bare Ru(0001), reaction HfCp(NMe2)3 → C11H22HfN3* + H* (by C-H scission; HfCp(NMe2)3 = (cyclopentadienyl)tris(dimethylamido)hafnium), 1.01 nm² cell by RPBE//r2SCAN+rVV10 (remark: r2SCAN+rVV10 missed its lab check on barriers; crowded by its periodic images) → reaction barrier from the adsorbed state 0.48 eV, transition-state energy relative to the separated reactants 1.50 eV
α-quartz SiO2(0001) with 9.7 geminal silanols per nm², etch step (*O)2SiF2 + NH3(g) → (*O)SiF2(NH2) + *OH (NH3 breaking the Si-O back bond), 1.44 nm² cell by RPBE//r2SCAN+rVV10 (remark: r2SCAN+rVV10 missed its lab check on barriers; a higher saddle may lie on the way) → activation energy E_a with respect to the adsorbed reactant state 2.03 eV, transition-state energy relative to the separated reactants 1.56 eV, E_a (reverse) 0.42 eV